InGaZnO4 in the amorphous state, O atom (bonded to 3 In and 1 Ga at 2.07 to 2.27 Å), quenched sample no. 8, free of defects; LAK on r²SCAN geometries (remark: such values missed their lab check; a learned potential made the glass); quadrupole coupling C_Q of ¹⁷O: -2.21 MHz
amorphous In-Ga-Zn oxide (In:Ga:Zn = 10:1:1), O atom (bonded to 2 In, 1 Ga and 1 Zn at 1.90 to 2.27 Å), defect-free, quenched sample 3; HSE06 on r²SCAN geometries (remark: such values missed their lab check; a learned potential made the glass); quadrupole coupling C_Q of ¹⁷O: -3.15 MHz
amorphous Ga2O3, O atom (bonded to 3 Ga; 3.54 Å from the defect) at interstitial H (charge +1; as a hydroxyl; nearest metals Ga at 2.3 Å, Ga at 2.3 Å, Ga at 2.8 Å, Ga at 2.8 Å and Ga at 3.2 Å); LAK on r²SCAN geometries (remark: such values missed their lab check; a learned potential made the glass); quadrupole coupling C_Q of ¹⁷O: 6.05 MHz
amorphous In-Ga-Zn-O (In:Ga:Zn = 2:1:1), O atom (bonded to 3 In and 1 Zn; to 4 In without the defect; 3.85 Å from the defect) at interstitial H (charge +1; as a hydroxyl; nearest metals Ga at 2.4 Å, In at 2.5 Å, Zn at 2.6 Å, In at 2.6 Å and Zn at 3.0 Å); LAK on r²SCAN geometries (remark: such values missed their lab check; a learned potential made the glass); quadrupole coupling C_Q of ¹⁷O: -3.57 MHz